compound & system & theory & remark & initial-state O 1s core-level shift (CLS) from the mean O binding energy in the defect-free film [eV] & initial-state ΔBE(O 1s) vs. the same atom without the defect [eV] \\
\hline
amorphous InGaZnO4 & O atom (bonded to 2 In and 1 Ga; 3.93 Å from the defect) at interstitial H (charge -1; as H on metal; nearest metals Zn at 1.7 Å, In at 1.9 Å, Zn at 2.7 Å, In at 2.9 Å and Ga at 3.3 Å) & r2SCAN & not checked against measurements; a learned potential made the glass; usually not the lowest form at this charge; includes a lasting rearrangement of the glass; without the cell's charged background, about 0.2 eV higher per unit of positive charge; with the core hole its sign may differ & -0.27 & -0.17 \\